DFT results

With r2SCAN meta-GGA, we obtain for an O atom (bonded to 3 Ga; 2.66 Å from the defect) at an O vacancy holding one H (charge +1; as H on metal; the missing O was bonded to 3 Ga; nearest metals Ga at 1.9 Å, Ga at 1.9 Å, Ga at 2.6 Å, In at 3.2 Å and Ga at 3.3 Å) in amorphous In-Ga oxide (In:Ga = 1:2) (remark: such values missed their lab check; a learned potential made the glass) a ¹⁷O NMR quadrupolar coupling parameter C_Q of 4.36 MHz and an asymmetry parameter η of the electric field gradient tensor of 0.37.